Compound & Case & Method & Remark & Segregation energy, E$_{seg}$ = E(segregated) − E(most stable site in bulk Mo) [eV] \\
\hline
asymmetric Σ75 boundary between bcc Mo grains with (3 -4 0) and (2 -11 10) boundary planes, misorientation 52.2°, with an interstitial C atom & ML-potential energy ranking 11 of 140 (1 = lowest energy), solute loading 0.67 atoms per nm² & RPBE & not checked against measurements & -1.47 \\